Crystal  Space group  System  Functional  Remark  Result  measured
trigonal Si₃Ge₂Sn(11-20) surface  P3m1, trigonal  4.0 Å thick hydrogen-passivated film  PET-OMat-S (machine-learned potential)  -  γ (relative to bulk and molecular H₂) 0.136 J m-2  -
β-silicon nitride(0001) surface  -  7.3 Å slab  LDA  doubtful: it includes the strain energy of another functional's geometry  surface energy γ 3.09 J m-2  Si3N4 (phase not stated): mean surface energy = 1.8 J/m² (clean powder)
monoclinic ordered In₀.₄Ga₀.₄Al₀.₂P  Cm, monoclinic  -  PBEsol  without LO-TO splitting  maximum zone-center phonon frequency (no LO-TO splitting) 418 cm⁻¹  -
silicon dioxide  -  slab model of the (0001) surface, thickness ≈ 7 Å  HSE06@PBE  -  electron affinity (EA) 4.36 eV  -
monoclinic ordered Hf₀.₅Ti₀.₅O₂(100) surface  C2/m, monoclinic  10.1 Å slab  PBEsol  -  mean distance to the closest neighbouring atom 1.938 angstrom; distance between the top and bottom atomic planes of the slab 8.451 angstrom; shortest interatomic distance 1.877 angstrom  -
monoclinic Fe-Pd-Ni compound FePd₂Ni₄(100) surface  C2/m, monoclinic  8.5 Å slab  PBEsol  -  vacuum work function 4.82 eV  -
Ni  Fm-3m  (110) surface, 6.1 Å film  PBEsol  -  net spin moment 0.67 μB/atom  -
rhombohedral scandium aluminate  R3c, rhombohedral  -  BLYP  doubtful: it includes the strain energy of another functional's geometry  ΔH_f -3.35 eV per atom  -
hcp yttrium(10-11) surface  P6₃/mmc, hexagonal  5.4 Å slab  WC  doubtful: it includes the strain energy of another functional's geometry  surface energy γ 1.04 J m-2  -
FeSO4F  C2/c  -  PBEsol  not the ground state; doubtful  calculated E_g 0.40 eV  -
hexagonal Fe₂AsI  P-6m2, hexagonal  -  PBEsol  -  bulk modulus B 52 GPa  -
rhombohedral yttria(0001) surface  R-3c, rhombohedral  7.6 Å slab  LDA  -  electron affinity (EA) 1.61 eV  Y2O3 (Ia-3): electron affinity = 1.84 eV